compound  symmetry  case  functional  remark  mean electron mass [m_e]
Mg2Cd2SSeTe2  Pmm2  -  r2SCAN  -  0.18
ZrSi2O6  C2, No. 5  +2% uniaxial strain parallel to [100]  RPBE  doubtful  1.22
lanthanum scandium aluminum oxide La2ScAl3O9  Cmmm, No. 65  -  PBE  -  0.94
Pb6SeTe5  C2/m, No. 12  (100) in-plane biaxial strain of -1.2%  PBEsol  -  0.13
barium monoferrite (BaFe2S4)  -  (001) in-plane biaxial strain of +1.6%  PBE  doubtful  2.97
LuYO3  P3m1  -  PBE  doubtful  0.48
K2AgAlCl6  Fm-3m  +0.8% biaxial strain in the (001) plane  PBEsol  -  0.31
AgHgAsS3  Cc  +0.5% biaxial strain in the (001) plane  mBJ  -  0.56
CuGaSSe  Cc  +2.4% biaxial strain in the (100) plane, other dimensions held  RPBE  doubtful: the gap is so narrow that the bands may be inverted  0.07
barium silver sulfide BaAg2S2  P-3m1, No. 164  -  PBEsol  -  0.16
alpha-GaPO4  P3121  +2% biaxial strain in the (0001) plane  PBE  -  0.52
potassium hydrogen fluoride  I4/mcm, No. 140  -0.75% uniaxial strain parallel to [100]  LDA  -  0.56
magnesium lanthanum scandium oxide MgLaScO4  I4mm, No. 107  -  SCAN  -  0.64
NaMgLaMoO6  F-43m, No. 216  -  LDA  -  0.97
zirconium tin sulfide ZrSn3S8  R-3m, No. 166  -  PBE  -  0.47
LuBiAl2O6  P4/mmm  -  PBEsol  -  0.41